reaction Co(CH3CH(CH2)NC(CH3)NCH(CH3)CH3)(iPr-amd)* → Co(iPr-amd)* + CH3CH(CH2)NC(CH3)NCH(CH3)CH3* on Co(0001), iPr-amd: N,N'-diisopropylacetamidinate; harmonic transition-state theory on rev-vdW-DF2 (remark: this method missed its lab check on barriers; the barrier may be far too high, as the path may not begin at the reactant's lowest pose); log₁₀ of the forward rate constant k_f (s⁻¹) at 200 °C: 8.1; log₁₀ of the forward rate constant k_f (s⁻¹) at 300 °C: 9.2; log₁₀ of the forward rate constant k_f (s⁻¹) at 400 °C: 10.0; log10 of the reverse reaction rate per site in s⁻¹ at unit coverages and 300 °C: 6.5
Rh(111) clean surface, reaction WCl4* → WCl3* + Cl* (further dissociation; following WCl5 → WCl4* + Cl*; the grafted W is bonded to four Rh of the surface), 0.99 nm² cell; transition-state theory on r²SCAN+rVV10 (remark: not checked against measurements; r2SCAN+rVV10's magnetism here may be an artefact); log10 of the rate constant in s⁻¹ at 100 °C: 10.2; log10 of the rate constant in s⁻¹ at 200 °C: 10.7; log10 of the rate constant in s⁻¹ at 300 °C: 11.1; log10 of the rate constant in s⁻¹ at 400 °C: 11.3
α-cristobalite SiO2(101) with 4.9 single silanols per nm², reaction Al-O-H* + InMe3 → Al-O-InMe2* + CH4 (next cycle's ligand exchange; following O-H* + AlMe3 → O-AlMe2* + CH4 and then O-AlMe2* + H2O → O-AlMe(OH)* + CH4 and then O-AlMe(OH)* + H2O → O-Al(OH)2* + CH4; the grafted Al is bonded to one O and one OH of the surface), 1.63 nm² cell; r²SCAN+rVV10 (remark: the reference surface relaxed to a lower form; the starting fragment isn't quite the equation's); slab HOMO energy vs. vacuum after reaction (any gas-phase product removed): -6.82 eV; vacuum-referenced LUMO level of the slab after the step and desorption of any gaseous product: -1.06 eV; change in slab dipole per cell along the outward normal from before to after the step, once any volatile product has left: 0.60 e Å
a-In–Ga–Zn–O with cation ratio In:Ga:Zn = 5:1:6, Ga atom (bonded to 4 O; 2.38 Å from the defect) at interstitial H (charge -1; as a hydroxyl; nearest metals Ga at 2.4 Å, In at 2.5 Å, Ga at 2.5 Å, Zn at 2.6 Å and Zn at 2.6 Å); r²SCAN (remark: such values missed their lab check; a learned potential made the glass; it may ionize in a larger cell; metals trap two of the electrons, and in HSE06 such forms are almost never as stable as charge +1; includes a lasting rearrangement of the glass); gallium-71 quadrupolar coupling C_Q: 15.1 MHz; asymmetry η_Q of the quadrupole coupling tensor: 0.62
substitutional Mg_Al in the a-Al2O3-based stack between Mo(110) electrodes, O excess 6.2 nm⁻², 9.4 Å from the electrode's outer plane at interface 2, in the amorphous Al2O3, at a site bonded to 4 O, 8.9×10¹³ per cm²; r²SCAN (remark: one site in one model; a lone defect's would differ; not checked against measurements); formation energy at the electrode's Fermi level (against hcp Mg and fcc Al): 1.08 eV
gas-phase dissociative electron attachment e⁻ + MnCp(CO)2(PH3) → MnCp(CO)2⁻ + PH3; ωB97M-V//ωB97X-D3(BJ) (remark: not checked against measurements; the double hybrid and the other functionals disagree); thermochemical threshold at 0 K: 0.16 eV
the aqueous cleavage of the Si-Si bond of SiF3-Si(OH)3 (a cluster model of silicon) by F⁻, 3 further explicit waters, etchant at 1 mol/L, associative path; ωB97M-V/C-PCM//B3LYP-D4 (remark: this method missed its lab check; the change with temperature is unreliable); log10 of the Eyring rate constant per bond (s⁻¹) at 80 °C and 1 M etchant: -0.6
wurtzite ZnO (P63mc), Cu on Zn's site next to Ga on Zn's site, in its lowest form at each charge; DD-r²SCAN (remark: not checked against measurements); relaxation volume in charge state 0: 0.8 Å3; biaxial strain coefficient of the formation energy, (001) plane, tensile strain positive, charge state q = 0: 0 meV/%; lowest slope of formation energy vs. tensile strain among defect orientations, uniaxial stress along [100], charge 0: -4 meV/%; strain sensitivity of the defect formation energy under [100] uniaxial tensile stress, signed maximum over orientations (q = 0): 3 meV/%
gallium mononitride, Li substitutional on Ga paired with a Si substitutional on Ga, charge +1, spin 1, about C1 symmetry, nucleus: Si with 4 N at 1.73 to 1.80 Å, part of the defect, 3.87 Å from the atom with the most spin; PBEsol on HSE06 geometries; ∫(ρ↑ − ρ↓) dV over the atom's Voronoi cell: 0.000 electrons
gas-phase reaction Al(CH3)2I + HI → Al(CH3)I2 + CH4; ωB97M-V//ωB97X-D3(BJ); ΔH_rxn at 298 K: -141.4 kJ mol⁻¹; reaction free energy ΔG at 100 °C and 1 bar: -137.6 kJ mol⁻¹; reaction free energy ΔG at 200 °C and 1 bar: -136.4 kJ mol⁻¹; reaction free energy ΔG at 300 °C and 1 bar: -135.0 kJ mol⁻¹; reaction free energy ΔG at 400 °C and 1 bar: -133.4 kJ mol⁻¹
amorphous ternary oxide containing indium and zinc in a mole ratio of 2 to 1, Zn atom (bonded to 4 O; to 5 O without the defect; 3.98 Å from the defect) at interstitial H (charge -1; as a hydroxyl; nearest metals In at 2.4 Å, In at 2.7 Å, In at 2.7 Å, In at 3.3 Å and In at 3.4 Å); LAK on r²SCAN geometries (remark: such values missed their lab check; a learned potential made the glass; it may ionize in a larger cell; metals trap two of the electrons, and in HSE06 such forms are almost never as stable as charge +1; the sign means little, as η is near 1); ⁶⁷Zn NQCC (C_Q): -30.7 MHz
the gas-phase dissociative electron attachment e⁻ + BMe2(dmae) → BMe(dmae)⁻ (rearranged) + CH3, dmae: 2-dimethylaminoethoxo; B2GP-PLYP-D3(BJ)//ωB97X-D3(BJ) (remark: not checked against measurements); thermochemical threshold at 0 K: 4.32 eV
low-density non-crystalline InGaZnO4 (mass density 5.24 g/cm³), O atom (neighbours Zn at 1.87 Å (which has 3 O), Zn at 1.92 Å (4 O), Zn at 1.92 Å (4 O)), defect-free, quenched sample 8, 1 eV broadening, energy scale calibrated to ZnO's measured peak; r²SCAN with a full core hole (remark: not checked against measurements; a learned potential made the glass); O K-edge absorption cross section at the 1st of 4 peaks: 0.94 Mb; O K-edge absorption cross section at the 2nd of 4 peaks: 0.63 Mb; O K-edge XANES intensity at the top of peak 3 of 4 (as a cross section): 0.63 Mb; σ_peak (O K-edge, peak 4 of 4): 0.39 Mb
4H-carborundum, S substitutional on Si, 4H polytype, charge -1, spin 1/2, on the quasi-cubic site of Si, about Cs symmetry, nucleus: Si with 4 C at 1.88 to 1.89 Å, 3.47 Å from the atom with the most spin, mean of 2 alike; DD-PBE0 on HSE06 geometries (remark: rough, as it's sensitive to the k-mesh; the isotropic part lacks core polarization); isotropic ²⁹Si hyperfine parameter A_iso: -12.1 MHz; anisotropic ²⁹Si hyperfine constant b (A∥ = a + 2b): -0.19 MHz
gas-phase ion-pair formation e⁻ + Zr(SiMe3)(OMe)3 → Zr(SiMe3)(OMe)2⁺ (rearranged) + OCH3⁻ + e⁻; ωB97M-V//ωB97X-D3(BJ) (remark: not checked against measurements); thermochemical threshold at 0 K: 9.00 eV
zinc-blende AlAs (F-43m), Be on Al's site next to O on As's site, charge 0, C3v symmetry, local vibrational mode: the 6th highest of 7, in a phonon gap; r²SCAN (remark: its lab check passed, but had no case like this); harmonic vibrational frequency: 270 cm^-1; harmonic wavenumber after ¹⁶O → ¹⁸O isotopic substitution of the defect's oxygen: 261 cm^-1
reactant complex of the gas-phase ligand exchange Nb((CH3)3CN)(N(CH3)2)3 + Zn(C2H5)2 → Nb((CH3)3CN)(N(CH3)2)2(C2H5) + Zn(N(CH3)2)(C2H5), singlet; ωB97M-V//ωB97X-D3(BJ) (remark: not checked against measurements); relative enthalpy ΔH at 298 K (isolated reactants taken as zero): -51.3 kJ mol⁻¹
monoclinic HfO2 (P21/c), Ba on Hf's site next to F on O's site, in its lowest form at each charge; HSE (remark: not checked against measurements); relaxation volume of the defect with charge -3, electron chemical potential at the VBM: 19.6 Å3; defect relaxation volume in charge state -3 at E_F = E_CBM: 19.5 Å3; sensitivity of the defect formation energy to biaxial tensile strain in the (001) plane, charge state -3, electron chemical potential at the VBM: -370 meV/%; dE_f/dε (uniaxial stress ∥ [100], tensile ε > 0, q = -3, E_F = E_VBM): -164 meV/%
cubic yttrium sesquioxide (Ia-3), Ti substitutional on Y, in its lowest form at each charge; DD-r²SCAN (remark: not checked against measurements); relaxation volume in charge state 0: -10.6 Å3
WO3 (amorphous), reaction W-O + HF → W-F + H-O of one molecule with one W-O bond, at one 1.71 Å bond picked for a low transition state, with the attacked W bonded to 5 O, and the leaving O to 1 W; transition-state theory on r²SCAN+rVV10 (remark: not checked against measurements; a learned potential made the glass; its cells are open ones, with large voids; rough, as the saddle's unstable mode wasn't resolved; the attacked bond doesn't fully break; a higher saddle may lie on the way; no tunnelling or back reaction); decadic logarithm of the kinetic prefactor in s⁻¹ with the zero-point vibrational term at 25 °C: 11.9; decadic logarithm of the kinetic prefactor in s⁻¹ with the zero-point vibrational term at 400 °C: 11.6; decadic logarithm of the kinetic prefactor in s⁻¹ with the zero-point vibrational term at 900 °C: 11.5
gaseous CoH2Cl, name: chlorodihydridocobalt; binary-encounter-Bethe (BEB) theory on G0W0 levels//ωB97X-D3(BJ) (remark: not checked against measurements; a ground state's spin is unsure; a species has a lower, rearranged form); total electron-impact ionization cross section at 100 eV: 7.81 Å²; total electron-impact ionization cross section at 200 eV: 6.88 Å²; total electron-impact ionization cross section at 500 eV: 4.48 Å²; total electron-impact ionization cross section at 1000 eV: 2.85 Å²
β-Si3N4(0001) terminated with 6.0 NH2 and 6.0 NH groups per nm², reaction N-H* + V(NMe2)4 → N-V(NMe2)3* + HNMe2 (first ligand exchange), 1.50 nm² cell; transition-state theory on r²SCAN+rVV10 (remark: this method missed its lab check on barriers); log10(k/s⁻¹) from the adsorbed state at 100 °C: -5.3; log10(k/s⁻¹) from the adsorbed state at 200 °C: -1.6; log10(k/s⁻¹) from the adsorbed state at 300 °C: 0.8; log10(k/s⁻¹) from the adsorbed state at 400 °C: 2.6
Al2O3-on-silicon system with (001) substrate orientation, O atom (bonded to 3 Al at 1.80 to 1.90 Å; 1.4 Å from the defect's centre; 4.7 Å into the amorphous Al2O3 from the interface) at an O vacancy (charge +2; 4.3 Å into the amorphous Al2O3 from the interface) in a stack; r²SCAN ΔSCF on HSE06 geometries (remark: atoms' shifts narrowly missed their lab check; one small model of the interface; includes a wider rearrangement of the stack; an unsure alignment); O 1s core-level shift relative to the same atom in the defect-free structure: 0.95 eV
amorphous ternary oxide containing indium and zinc in a mole ratio of 1 to 3, O atom (bonded to 1 In and 3 Zn; 3.04 Å from the defect) at an O vacancy with one H 3.0 Å away (charge -1; as H on metal; the missing O was bonded to 1 In and 3 Zn; the metals nearest to the vacant site are Zn at 1.4 Å, Zn at 1.5 Å, In at 2.1 Å, Zn at 2.5 Å and Zn at 3.2 Å); LAK on r²SCAN geometries (remark: such values missed their lab check; a learned potential made the glass; it may ionize in a larger cell; metals trap two of the electrons, and in HSE06 such forms are almost never as stable as charge +1); NQCC C_Q for ¹⁷O: 3.99 MHz